Computed values

At the r2SCAN meta-GGA level, orthorhombic WMoIrCo$_5$ (space group Amm2) shows a formation energy of 0.0 eV per atom.